First-principles data

At the HSE06 level, a neutral Rh vacancy in CaMg2Rh (Cmcm) (32-atom cell) shows a density of states N(E) averaged over approximately E_F ± 0.4 eV of 0.408 states/eV per atom. At the LDA level, Ta_Mo in MoAgCl6 (No. 148) (1 in 4) shows a density of states N(E) averaged over approximately E_F ± 0.4 eV of 0.450 states/eV per atom, a spin polarisation in the vicinity of the Fermi level of 51.75 %, a M_tot per cell of 2.985 μ_B and a maximum spin magnetic moment on a single atom of 0.765 μ_B. According to BLYP, neutral Vac_Cu in ZrNi4Cu (No. 216) (24-atom cell) has a density of states N(E) averaged over approximately E_F ± 0.4 eV of 0.732 states/eV per atom. According to rVV10, La2NiAgZn (No. 11) has a density of states N(E) averaged over approximately E_F ± 0.4 eV of 0.811 states/eV per atom.